Simulation summary

Cu3Ni3Sn2 intermetallic (#6) by rMS-RPBEl (remark: doubtful: it includes the strain energy of another functional's geometry) => enthalpy of mixing ΔH_mix from the Pmmn end members Cu3Sn and Ni3Sn 3.310 meV atom⁻¹